Simulation summary

When trigonal La3Ga5GeO14 (P3, No. 143) is calculated with r²SCAN, the modulus of rigidity (G) is 50 GPa and the Young's modulus E is 135 GPa.
We ran r²SCAN on rhombohedral Rh3S8 (R-3, No. 148) and found that its modulus of rigidity (G) is 64 GPa and its Young's modulus E is 161 GPa.
We ran r2SCAN+rVV10 on KPtAg (Imma) and found that its modulus of rigidity (G) is 36 GPa and its Young's modulus E is 95 GPa.
When monoclinic Er2Sc3S6 (C2/m, No. 12) is calculated with r²SCAN, the modulus of rigidity (G) is 57 GPa and the Young's modulus E is 140 GPa.
We ran r²SCAN on tetragonal Th3Si2 (P4/mbm, No. 127) and found that its modulus of rigidity (G) is 52 GPa and its Young's modulus E is 132 GPa.
We ran r2SCAN+rVV10 on Sc2Rh5ZnB2 (P4/mbm) and found that its modulus of rigidity (G) is 94 GPa and its Young's modulus E is 245 GPa.
When tetragonal Ag2CdSiTe4 (I-42m, No. 121) is calculated with r2SCAN+rVV10, the modulus of rigidity (G) is 14 GPa and the Young's modulus E is 38 GPa.
When orthorhombic Y2HfS5 (Pnma, No. 62) is calculated with r2SCAN+rVV10, the modulus of rigidity (G) is 52 GPa and the Young's modulus E is 131 GPa.
We ran r²SCAN on BaZnMoF7 (P21/c) and found that its modulus of rigidity (G) is 24 GPa and its Young's modulus E is 63 GPa.
We ran r2SCAN+rVV10 on hexagonal Y3Zr2Sb3 (P63/mcm, No. 193) and found that its modulus of rigidity (G) is 53 GPa and its Young's modulus E is 132 GPa.
When delafossite CuInO2 is calculated with r2SCAN+U, the modulus of rigidity (G) is 39 GPa and the Young's modulus E is 106 GPa.
We ran r²SCAN on cubic Mg3TiNi2 (Fd-3m, No. 227) and found that its modulus of rigidity (G) is 53 GPa and its Young's modulus E is 133 GPa.